Computed values

Na₂LiS₃ (space group Amm2, orthorhombic), biaxially strained by +2% in the (001) plane by SevenNet-l3i5 (machine-learned potential) -> volume 21.8 Å³ per atom